Formula & Symmetry & Case & Functional & Reciprocal of the direction-averaged inverse hole effective mass [m0] \\
\hline
InGaSeTe & R3m, rhombohedral & two-dimensional crystal, 2 layers & r2SCAN+rVV10 & 0.246 \\
BiSbSe2Te & C2/m & sheet, 1 layer & PBE+D3(BJ) & 0.483 \\
In2GaAl3P6 & P31m & - & TPSS & 0.322 \\
BiSbV2O8 & P422 & - & PBE+U & 0.429 \\
r-BN & R3m, rhombohedral & - & r2SCAN & 0.943 \\
ordered W0.5Mo0.5O3 & Pmn2_1, orthorhombic & two-dimensional crystal, 1 layer & rev-vdW-DF2 & 1.207 \\
In3Al2GaP2As4 & C2, monoclinic & - & WC & 0.089 \\
Hf2PbSi3N8 & C2, monoclinic & - & PBE & 1.872 \\